According to r2SCAN+rVV10, Au2LiF8 (No. 12) has a me* (16° from [101]) of 2.2 m₀, a me* (18° from [10−1]) of 7.2 m₀ and a me* along b of 7.3 m₀.

At the r2SCAN+rVV10 level, monoclinic indium(II) selenide shows a ratio of bulk to shear moduli (K/G) of 1.70, a longitudinal sound velocity vL of 3.02 km s⁻¹, a shear wave velocity of 1.73 km s⁻¹, an average sound velocity of 1.93 km s⁻¹, a Debye characteristic temperature of 192 K and a minimum phonon thermal conductivity of 0.40 W/(m·K). As measured, InSe (hexagonal) has a Debye temperature of 190 K.